First-principles data

wurtzite GaN with In on 8.33% of the cation sites, (0001) film at -1% biaxial strain, one quasi-random Ga44In4N48 cell, single domain | r2SCAN+rVV10 (remark: not checked against measurements) | C11: 364 GPa | C12: 149 GPa | C13: 104 GPa | C33: 403 GPa | C44: 89 GPa
calcium- and hafnium-codoped wurtzite GaN, with 16.7% and 16.7% of cation sites occupied, respectively, (0001) film, 0% biaxial strain, one Ga₃₂Ca₈Hf₈N₄₈ SQS, single-domain | r²SCAN (remark: not checked against measurements) | C11: 246 GPa | C12: 121 GPa | C13: 108 GPa | C33: 221 GPa | C44: 67 GPa
cation-deficient wurtzite ZnO with 2.08% of cation sites vacant to compensate Ti on 2.08% of cation sites, stress-free, Zn₄₆TiO₄₈ SQS supercell, one configuration, monodomain | HSE (remark: not checked against measurements) | C11: 198 GPa | C12: 111 GPa | C13: 97 GPa | C33: 203 GPa | C44: 41 GPa
ZrO₂:La (Pca2₁, 6.25% cation-site substitution, 1.56% of O sites vacant for charge balance), (111)-oriented film, ε = 0% (biaxial), one Zr₃₀La₂O₆₃ special quasirandom structure, monodomain, x1 along the long cell axis, x3 along P referenced to fluorite | DFT-LDA (remark: not checked against measurements) | C11: 367 GPa | C22: 361 GPa | C33: 355 GPa | C23: 128 GPa | C13: 124 GPa | C12: 152 GPa
calcium- and tantalum-codoped wurtzite AlN, with 25% and 12.5% of cation sites occupied, respectively, stress-free, Al₃₀Ca₁₂Ta₆N₄₈ SQS supercell, one configuration, monodomain | DFT-LDA (remark: not checked against measurements) | C11: 237 GPa | C12: 121 GPa | C13: 97 GPa | C33: 147 GPa | C44: 69 GPa
wurtzite Al0.75Sc0.25N with Ga on 8.33% of the cation sites, (0001) film at +2% biaxial strain, one quasi-random Al32Sc12Ga4N48 cell, single domain | r2SCAN+rVV10 (remark: not checked against measurements) | C11: 306 GPa | C12: 131 GPa | C13: 124 GPa | C33: 208 GPa | C44: 115 GPa
lithium- and hafnium-codoped wurtzite AlN, with 2.08% and 4.17% of cation sites occupied, respectively, stress-free, Al₄₅Hf₂LiN₄₈ SQS supercell, one configuration, monodomain | DFT-LDA (remark: not checked against measurements) | C11: 371 GPa | C12: 142 GPa | C13: 118 GPa | C33: 325 GPa | C44: 110 GPa
polar orthorhombic (Pca21) HfO2 with La on 3.12% of the cation sites and F on 1.56% of the anion sites, stress-free, one quasi-random Hf31LaO63F cell, single domain, axis 1 the long one and 3 along the polarization as counted from fluorite | GGA-PBEsol (remark: not checked against measurements) | C11: 379 GPa | C22: 388 GPa | C33: 375 GPa | C23: 131 GPa | C13: 116 GPa | C12: 151 GPa
cation-codoped polar orthorhombic Hf₀.₅Zr₀.₅O₂ containing La (6.25% of cation sites) and Ta (6.25% of cation sites), (001)-oriented film, ε = -2% (biaxial), one Hf₁₄Zr₁₄La₂Ta₂O₆₄ special quasirandom structure, monodomain, x1 along the long cell axis, x3 along P referenced to fluorite | DFT-LDA (remark: not checked against measurements) | C11: 442 GPa | C22: 407 GPa | C33: 411 GPa | C23: 162 GPa | C13: 160 GPa | C12: 206 GPa
polar orthorhombic (Pca21) HfO2 with Gd on 6.25% of the cation sites and compensating vacancies on 1.56% of the O sites, (111) film at -3% biaxial strain, one quasi-random Hf30Gd2O63 cell, single domain, axis 1 the long one and 3 along the polarization as counted from fluorite | GGA-PBEsol (remark: not checked against measurements) | C11: 417 GPa | C22: 396 GPa | C33: 384 GPa | C23: 141 GPa | C13: 151 GPa | C12: 184 GPa
gallium- and lutetium-codoped wurtzite AlN, with 16.7% and 16.7% of cation sites occupied, respectively, stress-free, Al₃₂Ga₈Lu₈N₄₈ SQS supercell, one configuration, monodomain | DFT-LDA (remark: not checked against measurements) | C11: 321 GPa | C12: 144 GPa | C13: 124 GPa | C33: 287 GPa | C44: 93 GPa
polar orthorhombic (Pca21) HfO2 with Sn on 3.12% of the cation sites, stress-free, one quasi-random Hf31SnO64 cell, single domain, axis 1 the long one and 3 along the polarization as counted from fluorite | r²SCAN (remark: not checked against measurements) | C11: 368 GPa | C22: 414 GPa | C33: 406 GPa | C23: 130 GPa | C13: 101 GPa | C12: 140 GPa